DFT results

Formula; Space group; Functional; G [GPa]; Elastic modulus [GPa]; Poisson's ratio σ; Density ρ [g/cm3]; Hydrostatic bulk modulus [GPa]; Elastic anisotropy index Aᵁ
LaAu3Al2; Cmcm; r²SCAN; 31.8; 85.8; 0.35; 10.6; 95.5; 0.76